Simulation summary

r²SCAN run on Ga₄AlP₅ [Imm2], (100) slab, 5.8 Å thick film finished: mean NN distance = 2.335 Å, slab thickness between the outermost nuclei = 4.257 Å, shortest interatomic distance d_min = 2.316 Å